N12 run on SrCu2Se2 (P-3m1), (11-20) surface, 6.2 Å film (remark: doubtful: it includes the strain energy of another functional's geometry) finished: specific surface energy = 0.3 J m-2
vdW-DF run on Cd₃Hg₂Se₄Te (P1), Al substitutional on Hg (Al_Hg) (next to 2 Se and 2 Te), 1 of 6 replaced (remark: doubtful: it includes the strain energy of another functional's geometry) finished: ΔE_sub = -1.1 eV
PET-OMat-S (machine-learned potential) run on Hf₆NiSe₂ (P31m), neutral vacant Hf site (Va_Hf) (11-fold site), 27-atom supercell, referenced to the pure elements finished: E_f = 1.2 eV
rev-vdW-DF2 run on HfTeHBr (R3m) finished: average volume per atom = 21 Å³ per atom